Simulation summary

gas-phase formation of the bare Ni⁺ ion via e⁻ + Ni(C2H4) → Ni⁺ + C2H4 + 2e⁻
functional: B2GP-PLYP-D3(BJ)//ωB97X-D3(BJ)
remark: not checked against measurements
thermochemical threshold energy at 0 K: 9.63 eV

HfH⁺ + O + 2e⁻ channel in electron ionization of gaseous Hf(O)H
functional: r2SCAN-D4//ωB97X-D3(BJ)
remark: not checked against measurements
thermochemical threshold energy at 0 K: 14.87 eV

the gas-phase dissociative ionization e⁻ + PtMe2(cod) → PtMe(cod)⁺ + CH3 + 2 e⁻, cod: 1,5-cyclooctadiene
functional: r2SCAN-D4//ωB97X-D3(BJ)
remark: not checked against measurements
thermochemical threshold energy at 0 K: 8.79 eV

gas-phase dipolar dissociation e⁻ + BaO → Ba⁺ + O⁻ + e⁻
functional: B2GP-PLYP-D3(BJ)//ωB97X-D3(BJ)
remark: not checked against measurements
thermochemical threshold energy at 0 K: 9.31 eV

gas-phase dissociative ionization e⁻ + MeNO2 → NO2 + CH3⁺ + 2 e⁻, parent molecule: nitromethane
functional: ωB97M-V//ωB97X-D3(BJ)
thermochemical threshold energy at 0 K: 12.31 eV

electron-induced dipolar dissociation of gaseous GeH(OH)2 into H⁻ and Ge(OH)2⁺
functional: PBE0-D3(BJ)//ωB97X-D3(BJ)
remark: not checked against measurements
thermochemical threshold energy at 0 K: 10.10 eV

gas-phase dissociative ionization e⁻ + EtPO3H2 → CH2P(O)(OH)2 + CH3⁺ + 2 e⁻, parent molecule: ethylphosphonic acid
functional: PBE0-D3(BJ)//ωB97X-D3(BJ)
remark: not checked against measurements
thermochemical threshold energy at 0 K: 13.77 eV

gas-phase dissociative electron attachment e⁻ + SiMe3I → SiMe2I⁻ + CH3
functional: CCSD(T)//ωB97X-D3(BJ)
remark: not checked against measurements
thermochemical threshold energy at 0 K: 2.01 eV

the gas-phase dissociative ionization e⁻ + AlCl3(NHMe2) → AlCl2(NHMe2) + Cl⁺ + 2 e⁻
functional: ωB97M-V//ωB97X-D3(BJ)
remark: not checked against measurements
thermochemical threshold energy at 0 K: 18.50 eV

the gas-phase dissociative ionization e⁻ + BeMe → Be + CH3⁺ + 2 e⁻
functional: PBE0-D3(BJ)//ωB97X-D3(BJ)
remark: not checked against measurements
thermochemical threshold energy at 0 K: 12.37 eV

the gas-phase dissociative ionization e⁻ + CF3C≡CF → CF3CC + F⁺ + 2 e⁻, parent molecule: tetrafluoropropyne
functional: r2SCAN-D4//ωB97X-D3(BJ)
thermochemical threshold energy at 0 K: 23.14 eV

GeCl(OH)⁺ + Cl + 2e⁻ channel in electron ionization of gaseous GeCl2(OH)
functional: PBE0-D3(BJ)//ωB97X-D3(BJ)
remark: not checked against measurements
thermochemical threshold energy at 0 K: 11.81 eV

the gas-phase dissociative electron attachment e⁻ + SnOF → SnO + F⁻
functional: PBE0-D3(BJ)//ωB97X-D3(BJ)
remark: not checked against measurements
thermochemical threshold energy at 0 K: -0.14 eV

gas-phase dissociative ionization e⁻ + AsH2(OiPr) → AsH(OiPr)⁺ + H + 2 e⁻
functional: ωB97M-V//ωB97X-D3(BJ)
remark: not checked against measurements
thermochemical threshold energy at 0 K: 10.57 eV

the gas-phase dissociative electron attachment e⁻ + GaBr3(thf) → GaBr2(thf) + Br⁻, thf: tetrahydrofuran
functional: B2GP-PLYP-D3(BJ)//ωB97X-D3(BJ)
remark: not checked against measurements
thermochemical threshold energy at 0 K: 0.65 eV

the gas-phase dissociative electron attachment e⁻ + SiH(OH) → SiH + OH⁻
functional: r2SCAN-D4//ωB97X-D3(BJ)
remark: not checked against measurements
thermochemical threshold energy at 0 K: 3.37 eV

gas-phase dissociative ionization e⁻ + AuMe(PH3) → AuMe + PH3⁺ + 2 e⁻
functional: PBE0-D3(BJ)//ωB97X-D3(BJ)
remark: not checked against measurements
thermochemical threshold energy at 0 K: 11.22 eV

gas-phase dissociative electron attachment e⁻ + iPr-fmd → (CH3)2CHNCHN⁻ + iPr, parent molecule: the neutral radical of the N,N'-diisopropylformamidinato ligand
functional: B2GP-PLYP-D3(BJ)//ωB97X-D3(BJ)
remark: not checked against measurements
thermochemical threshold energy at 0 K: 1.21 eV

electron-attachment-induced fragmentation of vapor-phase SbI3 into SbI2⁻ and neutral I
functional: B2GP-PLYP-D3(BJ)//ωB97X-D3(BJ)
remark: not checked against measurements; a ground state's spin is unsure
thermochemical threshold energy at 0 K: 0.00 eV

gas-phase dissociative ionization e⁻ + TiCl3(NHMe) → TiCl2(NHMe) + Cl⁺ + 2 e⁻
functional: PBE0-D3(BJ)//ωB97X-D3(BJ)
remark: not checked against measurements
thermochemical threshold energy at 0 K: 17.01 eV

gas-phase dissociative ionization e⁻ + ZnEt(OH) → ZnEt + OH⁺ + 2 e⁻
functional: B2GP-PLYP-D3(BJ)//ωB97X-D3(BJ)
remark: not checked against measurements
thermochemical threshold energy at 0 K: 17.23 eV

gas-phase dissociative ionization e⁻ + GaEtCl2 → GaEtCl⁺ + Cl + 2 e⁻
functional: B2GP-PLYP-D3(BJ)//ωB97X-D3(BJ)
remark: not checked against measurements
thermochemical threshold energy at 0 K: 11.16 eV

gas-phase dissociative ionization e⁻ + CuCp(SMe2) → CuCp + Me2S⁺ + 2 e⁻
functional: r2SCAN-D4//ωB97X-D3(BJ)
remark: not checked against measurements
thermochemical threshold energy at 0 K: 10.35 eV

dissociative ionization of gaseous Zn(NCO) to Zn + NCO⁺ + 2 e⁻ by electron impact
functional: ωB97M-V//ωB97X-D3(BJ)
remark: not checked against measurements
thermochemical threshold energy at 0 K: 13.55 eV

gas-phase dissociative ionization e⁻ + BMe2(NHtBu) → BMe(NHtBu)⁺ + CH3 + 2 e⁻
functional: B2GP-PLYP-D3(BJ)//ωB97X-D3(BJ)
remark: not checked against measurements
thermochemical threshold energy at 0 K: 9.71 eV

the gas-phase dissociative electron attachment e⁻ + ZnH(NMe2) → Zn(NMe2) + H⁻
functional: ωB97M-V//ωB97X-D3(BJ)
remark: not checked against measurements
thermochemical threshold energy at 0 K: 2.76 eV

gas-phase dissociative ionization e⁻ + SeH(NHMe) → SeH + NHMe⁺ (rearranged) + 2 e⁻
functional: CCSD(T)//ωB97X-D3(BJ)
remark: not checked against measurements
thermochemical threshold energy at 0 K: 8.15 eV

gas-phase reaction e + AlOF2 → AlOF + F⁺ + 2e
functional: B2GP-PLYP-D3(BJ)//ωB97X-D3(BJ)
remark: not checked against measurements
thermochemical threshold energy at 0 K: 22.22 eV

the gas-phase dissociative electron attachment e⁻ + FeOCl2 → FeCl2 + O⁻
functional: PBE0-D3(BJ)//ωB97X-D3(BJ)
remark: not checked against measurements
thermochemical threshold energy at 0 K: 0.75 eV

RhH + Cl⁻ channel of DEA to gaseous RhHCl
functional: ωB97M-V//ωB97X-D3(BJ)
remark: not checked against measurements
thermochemical threshold energy at 0 K: -0.38 eV

the gas-phase dissociative ionization e⁻ + MoCl5 → MoCl4 + Cl⁺ + 2 e⁻
functional: ωB97M-V//ωB97X-D3(BJ)
remark: not checked against measurements
thermochemical threshold energy at 0 K: 14.67 eV

gas-phase dissociative ionization e⁻ + AlCl(NEtMe) → AlCl + NEtMe⁺ (rearranged) + 2 e⁻
functional: PBE0-D3(BJ)//ωB97X-D3(BJ)
remark: not checked against measurements
thermochemical threshold energy at 0 K: 7.18 eV